Computed values

Calculations on the etch step *NH + HF(g) → F (on 1 Al) + *NH-H (HF splitting its H-F bond) on OH-on-Al, H-on-N terminated AlN(101̄0) at one adsorbate per top atom (periodic surface cell, 0.93 nm² in area) with r²SCAN+rVV10 (remark: the surface is metastable, as it has a lower form) yield a Bader charge of the reacting Al atom at the transition state of 2.53 e, a Bader charge of the reacting N atom at the transition state of -1.99 e, a Bader charge of the reacting F atom at the transition state of -0.84 e and a Bader charge of the reacting H atom at the transition state of 0.56 e.